Simulation summary

## LiO in P4$_2$/mnm, Na dopant on a Li site, substituted fraction x = 1/16
HSE06 results
cell parameter a: 4.786 Å
c: 3.471 Å
average distance from the dopant site to its 4 nearest neighbors: 2.167 Å
change in average atomic volume: 2.571 %

## LiSb3O4Cl2 in Amm2
PBEsol results
v$_t$ (polycrystal): 2.278 km/s
θ$_D$ from the mean sound velocity: 299.4 K

## MoIrCo3Ni3 in P-4m2, neutral Mo vacancy, 32-atom cell, from the pure elements
rVV10 results
remark: doubtful: it includes the strain energy of another functional's geometry
energy of formation: 1.3 eV

## PbHf$_2$C MAX phase
optB88-vdW results
electronic density of states near the Fermi level (within about 0.4 eV): 0.375 states/eV per atom

## TaSr$_2$NO$_3$ in Cmcm
r2SCAN results
remark: doubtful
conduction-band effective mass: 0.30 m_e

## Pb$_2$BeMgP$_4$ in I$\bar{4}$
PET-OMat-S (machine-learned potential) results
K$_0$: 56 GPa

## BaYCo4P4 in P4/mmm, (101) surface, 3.5 Å film
PBEsol results
remark: doubtful
magnetization M: 0.2 μB per atom

## Mo$_3$S$_5$Se in P3m1, neutral S on the Se site, relative to the pure elements, supercell of 36 atoms
rVV10 results
energy of formation: -0.6 eV

## AlGa$_5$P$_6$ in Pmm2, neutral Al on the P site (site 2 of 4), periodic cell with 24 atoms
LDA results
remark: doubtful
total magnetic moment per cell: 0.247 Bohr magnetons
largest local magnetic moment (spin contribution): 0.062 Bohr magnetons

## NbTa$_4$C$_4$ in I4/m, (001) surface plane, slab thickness = 6.7 Å
HISS+SOC results
remark: doubtful
electronic density of states near the Fermi level (within about 0.2 eV): 0.264 states/eV per atom

## Sb$_2$SeTe$_2$ in Pnma, neutral Se interstitial, relative to the pure elements, supercell of 40 atoms
r2SCAN results
remark: doubtful: it includes the strain energy of another functional's geometry
energy of formation: 0.6 eV

## Ga$_2$In$_3$P$_2$Sb$_3$ in R3m
r2SCAN+D4 results
mean atomic volume: 29 A^3/atom

## LuLiTe$_2$ in P$\bar{3}$m1
SCAN+rVV10 results
mean atomic volume: 27 A^3/atom

## NbNa$_2$F$_6$ in P4$_2$/mnm, Sb dopant on a Nb site, substituted fraction x = 1/4
r2SCAN results
remark: doubtful
energy of substitution: 2.6 eV

## hexagonal NbB$_2$, Ni dopant on a Nb site, substituted fraction x = 1/8
HSE06 results
remark: doubtful: it includes the strain energy of another functional's geometry
energy of substitution: 2.4 eV

## Pd$_9$Ti$_2$Ge in P4/mmm, neutral Ge on the Ti site, periodic cell with 48 atoms
r2SCAN+D3(BJ) results
electronic density of states near the Fermi level (within about 0.4 eV): 0.322 states/eV per atom